Q: What does HSE06@PBE give for the (010) surface plane of α′-Ga2S3 (space group Cc) (6.6 Å thick)?
A: The valence band maximum below the vacuum level is 6.82 eV.

Q: What does r²SCAN give for the (100) surface of KNi2Se2 (space group I4/mmm) (7.7 Å film)?
A: The E_vac − E_F is 3.89 eV.

Measurements on AlAs (F-43m) find an ionisation energy of 6 eV.
Q: What does PBE+D3(BJ) give for the (10-10) surface of wurtzite AlAs (space group P63mc) (10.3 Å film)?
A: The valence band maximum below the vacuum level is 5.25 eV.

Q: What does PBE+D3(BJ) give for In4Se3S (space group P3m1)?
A: The calculated maximum bandgap in the neighbourhood of the Fermi energy is 0.475 eV and the calculated HOMO-LUMO energy gap ΔE_HL is 0.475 eV.

Experiment gives bulk RbF (NaCl structure, Fm-3m) a band gap of 10.3 eV.
Q: What does DFT-LDA give for the (001) surface plane of RbF (space group Fm-3m) (13.7 Å thick)?
A: The calculated E_gap is 5.18 eV.

Task: estimate the GGA-PBE result for the (111) surface plane of L12 GaFe3 (space group Pm-3m) (8.4 Å thick).
Answer: net magnetization 1.82 μB/atom

Q: What does DFT-LDA give for the (110) surface plane of B2 MgAu (4.6 Å thick)?
A: The electronic density of states near the Fermi level (within about 0.2 eV) is 0.366 states/eV per atom.

Task: estimate the HSE result for the (11-20) surface of LiCaGaAs2 (space group P3m1) (8.3 Å film).
Answer: valence band maximum below the vacuum level 4.50 eV

Task: estimate the GGA-PBEsol result for the (100) surface plane of ordered Ta0.5Nb0.5As0.5P0.5 (space group Imm2) (10.1 Å thick).
Answer: surface energy per unit area 2.68 J/m^2

Q: What does PBE+D3(BJ) give for Li3AlGa2S6 (space group C2)?
A: The mean clamped-ion dielectric constant is 5.495.

Q: What does GGA-PBEsol give for ordered In0.75Ga0.25Sb (space group Amm2)?
A: The E_form is -0.07 eV/atom.

Q: What does PBEsol+D3(BJ) give for a C substitutional on N (CN) (next to 3 Al and 1 In) in Al3GaIn2N6 (space group Cm) (1 of 18 replaced)?
A: The calculated maximum bandgap in the neighbourhood of the Fermi energy is 1.376 eV.

Task: estimate the PBE+rVV10L result for Pd2GeSi (space group Pmc21) (remark: doubtful: it includes the strain energy of another functional's geometry).
Answer: E_form -0.49 eV/atom

As measured, SiO2 (quartz, P3121) has a mean surface energy of 0.78 J/m² (powder).
Q: What does PBEsol+D3(BJ) give for the (0001) surface of alpha-quartz SiO2 (space group P3221) (10.9 Å film) (remark: doubtful: it includes the strain energy of another functional's geometry)?
A: The surface energy per unit area is 2.52 J/m^2.

Task: estimate the PBE0@PBE result for the (11-20) surface plane of AlGaInP3 (space group P3m1) (6.0 Å thick).
Answer: CBM depth below vacuum 4.31 eV

Task: estimate the r²SCAN result for Sn substituting for Si in orthorhombic TiNiSi (space group Pnma) (1 in 8).
Answer: electronic density of states near the Fermi level (within about 0.4 eV) 0.503 states/eV per atom